Relaxed structures from a DFT study of interstitial Zn at the As core of the 90° Shockley partial in AlAs (F-43m)

They can include metastable forms and reference structures, such as a clean host or a free molecule. Learned potentials proposed many of the starting structures, and made any amorphous part.

The defect in the dipole's cell (Al288As288Zn, charge +2), relaxed in r2SCAN:
577
Lattice="19.6482 -19.728 0.0167 22.0094 19.728 -0.0284 0 0 16.0645" pbc="T T T"
Al 22.736 -16.024 0.011
Al 18.019 -12.731 0.009
As 17.981 -10.269 0.007
As 10.992 -10.239 0.021
Al 20.307 -9.452 0.005
As 20.34 -6.99 0.005
As 27.228 -7.006 0.002
Al 22.66 -6.171 0.002
Al 29.537 -6.228 0.023
Al 8.617 -6.112 0.017
As 29.606 -3.752 0.019
As 36.279 -3.8 -0.006
As 8.52 -3.662 0.017
As 22.786 -3.703 0
Al 3.815 -2.857 0.009
Al 18.212 -2.872 0
Al 1.102 0.418 0.012
Al 7.931 0.404 0.037
As 28.262 2.832 -0.008
As 35.484 2.828 0.008
As 21.189 2.872 -0.004
Al 23.504 3.706 -0.003
Al 37.815 3.71 -0.016
Al 16.685 3.756 -0.002
As 16.751 6.197 0.006
As 23.6 6.166 0
Al 19.04 7.005 0
Al 33.115 7.029 -0.004
Al 25.869 7.055 0.004
As 12.153 9.418 -0.011
As 19.061 9.455 0.006
As 25.996 9.486 0.001
Al 14.453 10.211 0.028
Al 21.352 10.293 -0.004
Al 28.326 10.307 0.016
As 21.32 12.748 -0.008
As 28.3 12.758 -0.005
Al 16.717 13.478 -0.002
Al 23.624 13.578 -0.012
As 23.512 16.032 -0.025
Al 18.885 16.827 -0.023
As 3.437 -0.415 0.07
Al 30.735 3.571 0.116
As 30.673 6.122 0.053
As 14.429 12.659 0.074
Al 31.924 -3.033 0.23
Al 13.977 0.614 0.25
As 32.484 -0.621 0.744
Al 11.651 0.606 1.359
As 34.783 -0.62 1.752
As 12.263 -3.571 1.858
As 28.853 -0.468 1.948
Al 24.357 0.405 1.947
As 10.969 2.93 1.92
As 16.98 -16.843 2.013
Al 19.298 -16.014 2.017
As 19.177 -13.557 2.015
As 26.065 -13.528 1.99
Al 14.502 -12.749 2.019
Al 21.492 -12.738 2.013
As 14.481 -10.272 2.015
As 21.453 -10.279 2.011
As 28.337 -10.281 1.997
Al 23.761 -9.455 2.011
Al 30.65 -9.532 2.009
Al 9.847 -9.374 2.048
Al 16.825 -9.443 2.017
As 30.642 -7.094 2.015
As 16.859 -6.976 2.021
As 23.789 -6.995 2.009
As 9.846 -6.894 2.024
Al 19.198 -6.162 2.015
Al 26.098 -6.197 2.007
Al 12.203 -6.05 1.954
As 5.032 -3.664 2.026
As 19.33 -3.699 2.019
As 26.195 -3.728 2.002
Al 35.153 -3.055 2.019
Al 21.667 -2.871 2.006
Al 28.499 -2.948 2.016
Al 14.707 -2.814 1.986
As 22.015 -0.416 1.988
Al 17.545 0.407 2.033
Al 39.324 0.433 1.969
As 4.227 2.869 1.998
As 17.767 2.868 2.007
As 24.67 2.866 1.997
Al 34.233 3.583 2.022
Al 20.062 3.704 2.011
Al 6.491 3.753 1.962
Al 13.234 3.792 1.969
As 34.154 6.083 2.012
As 13.294 6.228 2.005
As 20.169 6.163 2.01
As 27.126 6.155 2.032
Al 8.714 7.005 1.956
Al 15.599 6.985 2.015
Al 22.46 7.016 2.014
As 15.609 9.429 2.032
As 22.512 9.47 2.007
As 29.519 9.481 2.026
Al 17.9 10.253 2.016
Al 24.816 10.312 2.012
As 17.865 12.706 2.016
As 24.808 12.766 2.001
Al 20.151 13.55 2.002
Al 27.13 13.607 2.007
As 20.038 16.007 1.987
Al 22.324 16.853 1.983
As 21.989 19.305 1.984
Al 32.933 -6.318 2.123
Al 7.36 -2.785 2.059
As 15.273 -0.42 2.063
Al 4.645 0.425 2.054
Al 27.019 3.618 2.082
Al 29.532 7.027 2.134
As 7.024 -0.341 2.178
As 31.796 2.768 2.187
As 32.894 -3.878 2.266
Al 31.094 0.39 2.483
As 11.797 -0.387 3.675
Al 11.208 -2.755 3.928
As 38.117 -0.424 3.917
Al 27.695 0.395 3.912
Al 35.745 0.415 3.889
Al 9.866 3.781 3.95
As 20.444 -16.851 4.023
Al 22.748 -16.025 4.026
As 15.682 -13.564 4.023
As 22.631 -13.569 4.021
Al 18.015 -12.737 4.021
Al 24.931 -12.747 4.014
As 11 -10.264 4.04
As 17.984 -10.276 4.02
As 24.885 -10.294 4.016
Al 20.308 -9.457 4.019
Al 27.189 -9.503 4.008
Al 13.332 -9.388 4.017
As 27.185 -7.06 4.015
As 20.345 -6.996 4.017
As 13.342 -6.904 3.994
Al 29.499 -6.349 4.022
Al 22.66 -6.17 4.015
Al 15.705 -6.118 4.027
Al 8.69 -5.993 4.037
As 29.492 -3.922 4.008
As 36.284 -3.776 4.049
As 15.805 -3.654 4.036
As 22.785 -3.708 4.011
As 8.717 -3.484 4.038
Al 3.793 -2.867 4.025
Al 18.186 -2.854 4.024
Al 25.1 -2.894 4.008
As 3.443 -0.419 4.016
As 25.398 -0.431 3.982
Al 1.125 0.424 3.997
Al 14.093 0.391 4.038
Al 20.914 0.415 4.031
As 14.324 2.863 3.963
As 21.205 2.872 4.014
As 35.462 2.86 4.015
As 7.564 3.012 3.996
Al 16.619 3.685 4.007
Al 23.523 3.701 4.021
Al 37.809 3.703 3.988
As 16.718 6.144 4.02
As 9.857 6.226 3.959
As 23.634 6.17 4.007
Al 12.153 7.01 4.008
Al 19.014 6.974 4.018
Al 33.012 6.982 4.031
As 12.148 9.449 4.017
As 19.049 9.43 4.019
As 26.025 9.498 4.009
Al 14.46 10.201 4.047
Al 21.342 10.277 4.019
Al 28.36 10.346 4.038
As 21.312 12.733 4.01
As 28.362 12.821 4.009
Al 16.718 13.494 4.033
Al 23.614 13.568 4.007
As 23.497 16.021 3.993
Al 18.881 16.849 3.986
As 18.579 -0.411 4.08
As 28.227 2.824 4.064
As 30.668 6.105 4.112
Al 25.914 7.054 4.112
As 14.447 12.639 4.091
Al 30.635 3.62 4.17
Al 31.706 -3.058 4.268
Al 8.047 0.614 4.271
As 31.191 -0.633 4.806
Al 10.369 0.603 5.382
As 28.88 -0.629 5.784
As 34.809 -0.483 5.926
Al 39.304 0.421 5.936
As 10.98 2.935 5.936
As 16.961 -16.852 6.025
Al 19.286 -16.024 6.03
As 19.167 -13.565 6.031
As 26.063 -13.527 6.037
Al 14.527 -12.713 6.032
Al 21.485 -12.746 6.03
As 21.445 -10.287 6.029
As 28.338 -10.281 6.017
As 14.498 -10.247 6.019
Al 23.753 -9.465 6.021
Al 30.646 -9.511 6.043
Al 9.84 -9.385 6.047
Al 16.836 -9.435 6.027
As 16.872 -6.976 6.021
As 23.774 -7.009 6.025
As 9.845 -6.901 6.039
Al 19.208 -6.162 6.025
Al 26.083 -6.226 6.025
Al 12.198 -6.051 6.023
As 26.157 -3.769 6.023
As 5.009 -3.695 6.023
As 19.34 -3.704 6.02
As 12.253 -3.568 6.023
Al 28.464 -3.053 6.007
Al 35.127 -2.951 6.038
Al 21.675 -2.873 6.022
Al 7.324 -2.802 6.03
As 22.037 -0.422 6.028
Al 24.348 0.428 6.01
As 4.218 2.875 6.024
As 17.743 2.864 6.019
As 24.677 2.882 6.026
Al 13.266 3.723 5.98
Al 20.052 3.692 6.019
Al 27.019 3.696 6.036
Al 6.491 3.752 6.029
As 13.289 6.176 6.001
As 20.168 6.155 6.021
As 27.144 6.163 6.035
As 34.205 6.165 6.029
Al 8.716 7 5.979
Al 15.588 6.968 6.03
Al 22.469 6.997 6.026
As 22.515 9.455 6.02
As 29.517 9.475 6.041
Al 17.901 10.237 6.028
Al 24.823 10.292 6.028
As 17.875 12.687 6.028
As 24.8 12.747 6.011
Al 20.153 13.555 6.016
Al 27.119 13.584 6.012
As 20.037 16.017 5.997
Al 22.326 16.86 5.999
As 22.004 19.317 5.972
As 30.64 -7.068 6.052
Al 32.941 -6.308 6.11
Al 14.667 -2.791 6.063
As 6.749 -0.408 6.102
Al 4.477 0.416 6.062
Al 17.376 0.416 6.073
Al 34.285 3.701 6.054
Al 29.482 7.006 6.082
As 15.606 9.416 6.052
As 32.91 -3.864 6.198
As 14.993 -0.347 6.185
As 31.949 2.834 6.183
Al 32.601 0.449 6.49
As 10.222 -0.404 7.68
Al 10.841 -2.779 7.936
Al 27.938 0.411 7.915
Al 35.966 0.396 7.887
As 20.434 -16.854 8.04
Al 22.736 -16.024 8.043
As 15.685 -13.555 8.041
As 22.633 -13.563 8.038
Al 18.016 -12.731 8.041
Al 24.924 -12.705 8.03
As 17.982 -10.269 8.039
As 24.898 -10.255 8.032
Al 20.307 -9.451 8.037
Al 27.209 -9.465 8.025
Al 13.336 -9.416 8.031
As 20.342 -6.989 8.038
As 27.229 -7.007 8.034
As 13.372 -6.948 8.008
Al 22.661 -6.167 8.035
Al 8.615 -6.113 8.049
Al 15.724 -6.143 8.031
As 36.277 -3.799 8.025
As 8.52 -3.662 8.049
As 15.854 -3.689 8.027
As 22.792 -3.701 8.032
Al 3.814 -2.857 8.041
Al 18.212 -2.871 8.032
Al 25.112 -2.876 8.024
As 18.582 -0.428 8.025
As 25.561 -0.424 7.954
As 38.266 -0.434 7.974
Al 1.101 0.419 8.044
Al 20.895 0.419 8.014
As 35.476 2.832 8.041
As 7.629 2.877 8.01
As 21.194 2.873 8.028
As 28.247 2.857 8.01
As 14.404 3.013 8.015
Al 23.513 3.712 8.027
Al 37.807 3.712 8.017
Al 9.884 3.764 7.951
Al 16.685 3.756 8.031
As 9.853 6.207 7.982
As 16.753 6.197 8.039
As 23.634 6.171 8.031
Al 12.158 6.977 8.01
Al 19.043 7.004 8.032
Al 25.951 7.002 8.034
Al 33 6.987 8.036
As 12.153 9.419 8.021
As 19.064 9.454 8.038
As 26.002 9.459 8.032
Al 21.358 10.289 8.028
Al 28.326 10.298 8.044
As 21.322 12.745 8.024
As 28.301 12.755 8.027
Al 16.716 13.479 8.03
Al 23.626 13.575 8.02
As 23.512 16.03 8.007
Al 18.883 16.829 8.009
As 10.996 -10.258 8.054
Al 29.537 -6.228 8.054
As 29.606 -3.755 8.05
As 3.436 -0.414 8.102
Al 7.931 0.404 8.07
Al 30.637 3.637 8.136
As 30.659 6.12 8.074
Al 14.453 10.211 8.06
As 14.428 12.66 8.106
Al 31.921 -3.029 8.262
Al 13.977 0.615 8.282
As 32.48 -0.617 8.775
Al 11.651 0.606 9.392
As 34.781 -0.619 9.782
As 12.262 -3.571 9.889
As 16.979 -16.843 10.043
Al 19.297 -16.013 10.048
As 19.177 -13.557 10.047
As 26.065 -13.528 10.022
Al 14.493 -12.752 10.049
Al 21.491 -12.738 10.045
As 14.482 -10.273 10.044
As 21.453 -10.279 10.043
As 28.336 -10.281 10.029
Al 23.761 -9.455 10.043
Al 30.65 -9.532 10.042
Al 16.823 -9.443 10.048
As 30.642 -7.095 10.048
As 23.789 -6.995 10.041
Al 19.198 -6.162 10.046
Al 26.097 -6.196 10.038
Al 12.201 -6.05 9.983
As 26.196 -3.729 10.032
Al 21.668 -2.867 10.035
Al 28.5 -2.946 10.047
Al 14.706 -2.814 10.017
As 28.856 -0.48 9.971
As 22.021 -0.414 10.017
Al 24.365 0.417 9.961
Al 39.323 0.433 9.999
As 4.227 2.869 10.03
As 10.969 2.93 9.952
As 17.767 2.868 10.039
As 24.692 2.872 10.021
Al 20.063 3.703 10.038
Al 27.047 3.674 10.024
Al 6.492 3.753 9.994
Al 13.233 3.792 10.002
As 27.153 6.146 10.029
As 34.157 6.087 10.03
As 13.294 6.228 10.037
As 20.174 6.163 10.042
Al 8.714 7.005 9.989
Al 15.599 6.984 10.046
Al 22.471 7.008 10.031
As 22.518 9.466 10.039
As 29.522 9.461 10.049
Al 17.901 10.252 10.046
Al 24.826 10.306 10.029
As 17.865 12.706 10.048
As 24.81 12.763 10.032
Al 20.152 13.55 10.032
Al 27.13 13.607 10.033
As 20.037 16.007 10.018
Al 22.324 16.853 10.014
As 21.988 19.305 10.016
Al 9.839 -9.38 10.061
As 16.86 -6.976 10.052
As 9.846 -6.896 10.054
As 5.032 -3.663 10.057
As 19.332 -3.698 10.05
Al 35.152 -3.054 10.05
Al 7.359 -2.784 10.09
As 15.273 -0.421 10.095
Al 4.645 0.426 10.085
Al 17.545 0.407 10.063
Al 34.209 3.591 10.05
Al 29.493 6.985 10.069
As 15.61 9.429 10.064
Al 32.932 -6.317 10.155
As 7.024 -0.341 10.21
As 31.771 2.78 10.185
As 32.893 -3.877 10.297
Al 31.086 0.404 10.505
As 11.797 -0.386 11.707
As 38.117 -0.424 11.949
Al 27.693 0.398 11.915
Al 35.744 0.413 11.915
Al 25.913 7.053 11.939
Al 24.931 -12.747 12.046
As 24.885 -10.294 12.048
Al 27.188 -9.503 12.04
Al 13.332 -9.388 12.042
As 27.185 -7.06 12.047
As 20.345 -6.996 12.049
As 13.342 -6.904 12.024
Al 22.66 -6.17 12.046
As 29.493 -3.924 12.039
As 22.785 -3.708 12.041
Al 25.1 -2.894 12.034
Al 11.208 -2.755 11.959
As 3.443 -0.419 12.048
As 25.398 -0.431 12.003
Al 1.125 0.424 12.028
As 28.226 2.829 12.048
As 14.324 2.863 11.996
As 21.205 2.872 12.044
As 35.459 2.859 12.036
As 7.564 3.012 12.028
Al 16.619 3.685 12.038
Al 23.523 3.702 12.021
Al 37.807 3.703 12.017
Al 9.866 3.78 11.982
As 9.857 6.226 11.991
As 23.633 6.17 12.045
Al 12.153 7.01 12.04
Al 19.014 6.974 12.045
Al 33.013 6.983 12.035
As 12.148 9.448 12.049
As 19.049 9.429 12.05
As 26.024 9.497 12.046
Al 21.342 10.277 12.043
Al 28.358 10.348 12.035
As 21.312 12.733 12.04
As 28.362 12.822 12.038
Al 23.614 13.567 12.034
As 23.497 16.021 12.024
Al 18.881 16.849 12.016
As 20.444 -16.851 12.054
Al 22.748 -16.025 12.058
As 15.683 -13.565 12.051
As 22.631 -13.569 12.053
Al 18.016 -12.737 12.053
As 11 -10.264 12.061
As 17.984 -10.277 12.051
Al 20.308 -9.457 12.05
Al 29.499 -6.351 12.056
Al 15.705 -6.118 12.057
Al 8.69 -5.992 12.062
As 36.285 -3.776 12.079
As 15.805 -3.654 12.067
As 8.717 -3.484 12.07
Al 3.793 -2.867 12.055
Al 18.186 -2.854 12.054
As 18.578 -0.411 12.111
Al 14.093 0.392 12.069
Al 20.914 0.415 12.055
As 16.718 6.144 12.051
As 30.667 6.104 12.091
Al 14.46 10.201 12.079
As 14.447 12.639 12.123
Al 16.719 13.493 12.064
Al 30.632 3.621 12.175
Al 31.706 -3.059 12.3
Al 8.047 0.614 12.303
As 31.195 -0.63 12.835
Al 10.368 0.602 13.414
As 28.875 -0.629 13.793
As 28.338 -10.281 14.05
As 14.498 -10.247 14.048
Al 28.464 -3.061 14.038
As 34.815 -0.486 13.957
Al 24.34 0.416 14.024
Al 39.305 0.42 13.967
As 10.98 2.934 13.969
Al 26.986 3.644 13.986
Al 13.266 3.723 14.012
Al 20.052 3.692 14.046
As 13.289 6.176 14.033
As 27.108 6.182 14.03
As 34.209 6.158 14.04
Al 8.716 7 14.011
Al 22.457 7.004 14.044
Al 29.523 7.062 14.017
Al 24.813 10.298 14.046
As 24.798 12.75 14.043
Al 20.153 13.555 14.046
Al 27.118 13.584 14.04
As 20.038 16.017 14.028
Al 22.326 16.86 14.03
As 22.005 19.317 14.004
As 16.961 -16.853 14.055
Al 19.287 -16.024 14.061
As 19.168 -13.566 14.064
As 26.063 -13.527 14.069
Al 14.539 -12.712 14.06
Al 21.485 -12.747 14.062
As 21.445 -10.287 14.061
Al 23.753 -9.465 14.053
Al 30.646 -9.511 14.076
Al 9.851 -9.375 14.06
Al 16.838 -9.435 14.058
As 30.64 -7.069 14.085
As 16.871 -6.976 14.052
As 23.773 -7.009 14.057
As 9.846 -6.896 14.069
Al 32.941 -6.31 14.142
Al 19.207 -6.163 14.056
Al 26.083 -6.228 14.057
Al 12.2 -6.049 14.051
As 26.155 -3.769 14.053
As 5.009 -3.695 14.056
As 19.338 -3.705 14.051
As 12.253 -3.567 14.054
Al 35.129 -2.956 14.069
Al 21.673 -2.876 14.051
Al 7.324 -2.802 14.061
Al 14.668 -2.791 14.094
As 6.749 -0.408 14.135
As 22.03 -0.424 14.058
Al 4.476 0.415 14.094
Al 17.376 0.416 14.104
As 4.217 2.875 14.056
As 17.743 2.864 14.051
As 24.652 2.876 14.053
Al 34.303 3.691 14.081
Al 6.491 3.752 14.062
As 20.162 6.155 14.053
Al 15.588 6.968 14.061
As 15.606 9.415 14.084
As 22.509 9.459 14.052
As 29.515 9.506 14.067
Al 17.9 10.237 14.059
As 17.874 12.687 14.06
As 32.911 -3.865 14.229
As 14.994 -0.347 14.217
As 31.962 2.823 14.188
Al 32.608 0.433 14.524
As 10.222 -0.405 15.713
Al 27.916 0.311 15.931
Al 35.97 0.389 15.92
As 13.371 -6.945 16.04
Al 10.841 -2.78 15.968
As 25.535 -0.429 15.985
As 38.269 -0.436 16.006
Al 20.894 0.416 16.046
As 7.628 2.877 16.042
As 14.404 3.013 16.047
Al 9.884 3.763 15.983
Zn 28.295 5.357 16.043
As 9.854 6.207 16.014
Al 12.158 6.977 16.043
As 20.434 -16.854 16.072
As 15.685 -13.556 16.073
As 22.634 -13.563 16.071
Al 24.925 -12.705 16.063
As 24.898 -10.254 16.064
Al 27.209 -9.465 16.057
Al 13.35 -9.411 16.063
Al 15.727 -6.143 16.064
As 15.853 -3.689 16.059
Al 25.107 -2.892 16.056
As 18.581 -0.428 16.058
